| Compound | Theory | Remark | Result |
|---|---|---|---|
| Bi$_{12}$SiO$_{20}$(100) [I23] with a Ta(100) [Im$\bar{3}$m] overlayer, fit 3 | r²SCAN+rVV10 with HSE06 band edges | this method failed a lab check: a barrier's change between two metals on one substrate | n-type Schottky barrier height 0.875 eV; p-type Schottky barrier height 2.49 eV |
| amorphous Si0.7Al0.3O1.85 on GaN | r²SCAN with hybrid band edges | a learned potential made the glass; this method failed a lab check: barrier for electrons | electron barrier height 4.00 eV |